Within r²SCAN, Al diffusion along the Σ13 (510)[001] symmetric tilt grain boundary in fcc Cu (remark: this method missed its lab check; may depend on the cell's width) is found to have an activation energy in the easiest direction minus the bulk value of -1.15 eV and a Qgb,min − Q_bulk + E_seg of -1.33 eV.